{"formula": "AlN(0001) with 0.75 ML NH2 and 0.25 ML NH3 on the top-layer Al atoms", "case": "band of the Al-N stretch of NH2 bonded to Al (mixed with the motion of the slab's own bonds; wag of NH2 bonded to Al; the lower in wavenumber of 2 such; 11 modes per cell), cell area 1.0 nm²", "xc": "r2SCAN+rVV10", "remark": "not checked against measurements; the slab has an unscreened polarization field", "IR band intensity per simulation cell (electric field along the surface normal) [km/mol]": 29}
{"formula": "hydroxylated α-cristobalite SiO2(101) (single silanols, 4.9 OH/nm²)", "case": "band of the bend of OH bonded to Hf and Si (one mode per cell) at the reacting site after the step O-H* + HfCl4 → O-HfCl3* + HCl, cell area 1.6 nm²", "xc": "rev-vdW-DF2", "remark": "not checked against measurements; the product may have lower forms", "IR band intensity per simulation cell (electric field along the surface normal) [km/mol]": 110}
{"formula": "Si(100)-(2×1), with one H on each dimer atom", "case": "band of the symmetric C-H stretch of CH3 bonded to C (one mode per cell) at the reacting site after the step Si-H* + Si(nPr)(OMe)3 → Si-Si(nPr)(OMe)2* + MeOH, 1.2 nm² cell", "xc": "rev-vdW-DF2", "remark": "not checked against measurements; the product may have lower forms", "IR band intensity per simulation cell (electric field along the surface normal) [km/mol]": 12}
{"formula": "hydroxylated m-HfO2(-111) with 2.3 terminal and 2.3 bridging OH groups per nm²", "case": "band of the bend of OH bonded to two Hf (the higher in wavenumber of 2 such; one mode per cell) at the reacting site before the step O-H* + SiMe3Cl → O-SiMe3* + HCl, cell area 1.3 nm²", "xc": "r2SCAN+rVV10", "remark": "not checked against measurements", "IR band intensity per simulation cell (electric field along the surface normal) [km/mol]": 0.4}
{"formula": "otherwise H-covered 4H-SiC(000-1) with bilayer steps", "case": "band of the bend of CH bonded to three Si (2 modes per cell) at the reacting site after the step SiH4(g) → SiH3* + H* (at an atom of a step's edge and the lower terrace's nearest (bare Si and bare C); with very narrow terraces), cell area 2.6 nm²", "xc": "DFT (PBEsol)", "remark": "not checked against measurements; the product may have lower forms", "IR band intensity per simulation cell (electric field along the surface normal) [km/mol]": 0.3}
{"formula": "β-Si3N4(0001) with 6.0 NH2/nm² and 6.0 NH/nm²", "case": "band of the antisymmetric Si-N stretch of NH bonded to two Si (mixed with the bend of NH bonded to two Si; one mode per cell) at the reacting site after the step N-H* + MoCl5 → N-MoCl4* + HCl, cell area 1.5 nm²", "xc": "r2SCAN+rVV10", "remark": "not checked against measurements; the product may have lower forms; less sure, as it couples to atoms that were held", "IR band intensity per simulation cell (electric field along the surface normal) [km/mol]": 0.6}
{"formula": "(2×1)-reconstructed Si0.5Ge0.5(100) surface with each dimer atom capped by a single H", "case": "band of the bend of GeH bonded to three Si (mixed with the bend of GeH bonded to Ge and two Si; 2 modes per cell) at the reacting site before the step Si-H* + MoO2Cl2 → Si-MoO2Cl* + HCl, cell area 1.2 nm²", "xc": "rev-vdW-DF2", "remark": "not checked against measurements; one random arrangement of the alloy", "IR band intensity per simulation cell (electric field along the surface normal) [km/mol]": 0.3}
{"formula": "clean Si0.25Ge0.75(001)-2×1", "case": "band of the Si-Si stretch of SiH bonded to two Cl and Si (mixed with the motion of the slab's own bonds; symmetric Si-Cl stretch of Cl bonded to Si; one mode per cell) at the reacting site after the step SiH2Cl2(g) → SiHCl2* + H* (at the two atoms of one dimer (bare Si and bare Si)), cell area 2.5 nm²", "xc": "DFT (PBEsol)", "remark": "not checked against measurements; the product may have lower forms", "IR band intensity per simulation cell (electric field along the surface normal) [km/mol]": 4.5}
{"formula": "hydroxylated α-Al2O3(0001) with a bridging OH density of 15.3 nm⁻²", "case": "band of the rock of CH3 bonded to Si (the 2nd highest in wavenumber of 3 such; 2 modes per cell) at the reacting site after the step O-H* + SiMe3(NMe2) → O-SiMe3* + HNMe2, cell area 1.4 nm²", "xc": "DFT (PBEsol)", "remark": "not checked against measurements; the product may have lower forms; rough, from few k-points", "IR intensity per cell summed over both in-plane directions [km/mol]": 320}